First-principles data

F at the Σ9 (221)[1-10] symmetric tilt grain boundary in fcc Cu, one solute atom per 0.77 nm² | r2SCAN meta-GGA (remark: not checked against measurements) | E_seg^FS (substitutional site in bulk Cu → most stable site on either fracture surface, negative = bound): -2.72 eV